{"formula": "8-formula-unit KTaO3 perovskite supercell with 2 Na substituted for K", "case": "one quasi-random cell, stress-free, space group P4/mmm, pseudocubic axes a ≤ b ≤ c", "xc": "PBEsol", "remark": "the same calculation in PBEsol on the r2SCAN+rVV10 structure missed its lab check", "optical permittivity along a": 5.40, "optical permittivity along b": 5.40, "optical permittivity along c": 5.40}
{"formula": "AlN(0001) with 3/4 ML of F (1 ML = one per top-layer Al atom)", "case": "C atom (bonded to 2 H, C and S) of intact adsorbed EtSH, coverage 1.00 per nm²", "xc": "HSE06 ΔSCF on r²SCAN+rVV10 geometries", "remark": "not checked against measurements; the slab has an unscreened polarization field; a bond of the surface opens", "core-level C 1s binding-energy shift (relative to C bonded to 2 H, C and S in gaseous EtSH) [eV]": 0.37}